ωB97M-V/SMD//B3LYP-D4 run on INT2 structure on the aqueous-phase pathway for W–O scission of WO2(OH)-OWO2OH (a molecular model of WO3) by the HF2⁻ anion, 4 further explicit waters, etchant at 1 mol/L, a path on which the metal first binds the new group; at this point: with the bond whole and a new group other than water on the metal finished: WBI of the W–O bond to the leaving group = 0.79, IAO partial charge of the central W = 2.12 e, intrinsic atomic orbital (IAO) charge of the departing oxygen = -0.82 e